Computed values

Mo3NiPt2 (space group P2_1/m, No. 11) | r²SCAN | density ρ: 14.12 g/cm3 | energy relative to competing phases: 17 meV/atom | cohesive energy of the solid: 5.69 eV/atom | DOS at E_F: 0.76 per eV per atom
NaCrP (space group P4/nmm, No. 129) | r²SCAN+rVV10 | net magnetization: 0.00 μB per atom
LaAlSi (space group I41md) | r²SCAN | bulk modulus B: 82 GPa
HgTiO3 (space group P2_1/c, No. 14) | r²SCAN | bulk modulus B: 72 GPa